LaAu2Cd2 (I4/mmm) | DFT (r2SCAN) | electrical resistivity at 300 K 16 μΩ·cm
RhPtNi2Ge2 (P4mm, tetragonal) | DFT (PBEsol) | electrical resistivity at 300 K 24 μΩ·cm
Ca2AgCd (Fm-3m, cubic) | DFT (r2SCAN) | electrical resistivity at 300 K 12 μΩ·cm
La2PdSn3 (Cm) | DFT (r2SCAN) (remark: doubtful) | electrical resistivity at 300 K 201 μΩ·cm
Cu2Ni3Sn2 (R-3m, rhombohedral), on the lattice of Au2Ni3Sn2 | DFT (r2SCAN) | electrical resistivity at 300 K 20 μΩ·cm
Ca2Al2In (Immm), on the lattice of Ca2Zn2In | DFT (r2SCAN) | electrical resistivity at 300 K 25 μΩ·cm
Pd4AuCuSn2 (Amm2, orthorhombic) | DFT (PBEsol) | electrical resistivity at 300 K 15 μΩ·cm
ZrTiSi (P4/nmm, tetragonal) | DFT (PBEsol) | electrical resistivity at 300 K 36 μΩ·cm